DFT results

Q: What does TASK give for Zn_Al point defect close to the interface of amorphous Al2O3 on amorphous InGaZn4O7 (5-coordinated site (all O) in amorphous Al2O3, 1.9 Å away from interface 2) (remark: one site in one model; one charge is only metastable; the glass itself may hold the carrier; not converged with the cell's size; the same calculation in HSE06 missed its lab check)?
A: The thermodynamic charge-state transition energy (0/-1) measured from the valence band top of amorphous InGaZn4O7 is -0.24 eV.

Task: estimate the TASK result for In_Hf point defect close to the interface of amorphous HfO2 on amorphous InGaZn4O7 (7-coordinated site (all O) in amorphous HfO2, 0.6 Å away from interface 2) (remark: one site in one model; a metastable level in HSE06; not converged with the cell's size; the same calculation in HSE06 missed its lab check).
Answer: thermodynamic charge-state transition energy (0/-1) measured from the valence band top of amorphous InGaZn4O7 0.15 eV